detailed balance with unit sticking on optB88-vdW//rev-vdW-DF2 predicts that AlCpI2 adsorbed on Al-terminated γ-TiAl(110) (remark: the same calculation in rev-vdW-DF2 missed its lab check on binding energies; some starts fell apart, so it may be short-lived) has a log10 k_des(200 °C) in s⁻¹ of -2.7, a log10 k_des(300 °C) in s⁻¹ of 0.8 and a log10 k_des(400 °C) in s⁻¹ of 3.2. detailed balance with unit sticking on r2SCAN+rVV10//rev-vdW-DF2 gives SiF4 adsorbed on Si-terminated MnP-type RhSi(011) (axes b < a < c) (remark: the same calculation in rev-vdW-DF2 missed its lab check on binding energies) a log10 k_des(200 °C) in s⁻¹ of 12.1, a log10 k_des(300 °C) in s⁻¹ of 12.4 and a log10 k_des(400 °C) in s⁻¹ of 12.7. detailed balance with unit sticking on optB88-vdW//rev-vdW-DF2 gives HCN adsorbed on W(110) (remark: the same calculation in rev-vdW-DF2 missed its lab check on binding energies) a log10 k_des(200 °C) in s⁻¹ of -19.0, a log10 k_des(300 °C) in s⁻¹ of -12.7 and a log10 k_des(400 °C) in s⁻¹ of -8.3. detailed balance with unit sticking on rev-vdW-DF2 gives adsorbed WO2I on Si-terminated tetragonal WSi2(112) (remark: this method missed its lab check on binding energies) a log10 k_des(200 °C) in s⁻¹ of -33.6, a log10 k_des(300 °C) in s⁻¹ of -24.4 and a log10 k_des(400 °C) in s⁻¹ of -18.0. detailed balance with unit sticking on optB88-vdW//rev-vdW-DF2 predicts that adsorbed AlI on Al/Co-terminated CoAl(110) (remark: the same calculation in rev-vdW-DF2 missed its lab check on binding energies) has a log10 k_des(200 °C) in s⁻¹ of -14.9, a log10 k_des(300 °C) in s⁻¹ of -9.5 and a log10 k_des(400 °C) in s⁻¹ of -5.7. detailed balance with unit sticking on rev-vdW-DF2 gives N2 adsorbed on Ru(10-15) (remark: this method missed its lab check on binding energies) a log10 k_des(200 °C) in s⁻¹ of 5.8, a log10 k_des(300 °C) in s⁻¹ of 7.7 and a log10 k_des(400 °C) in s⁻¹ of 9.0. detailed balance with unit sticking on optB88-vdW//rev-vdW-DF2 gives TaF3(ads) on Al3Ta(110) with Al termination (remark: the same calculation in rev-vdW-DF2 missed its lab check on binding energies) a log10 k_des(200 °C) in s⁻¹ of -17.8, a log10 k_des(300 °C) in s⁻¹ of -11.7 and a log10 k_des(400 °C) in s⁻¹ of -7.4. detailed balance with unit sticking on optB88-vdW//rev-vdW-DF2 predicts that the N2H4 adsorbate on Mo(321) (remark: the same calculation in rev-vdW-DF2 missed its lab check on binding energies) has a log10 k_des(200 °C) in s⁻¹ of -2.1, a log10 k_des(300 °C) in s⁻¹ of 1.1 and a log10 k_des(400 °C) in s⁻¹ of 3.4.